Calculated properties

formula  symmetry  theory  ΔH_mix relative to Co3Cu (P-6m2) and Co3Pd (P-6m2) [meV atom⁻¹]
Co6CuPd  Pmm2  EAM (force field)  -4.151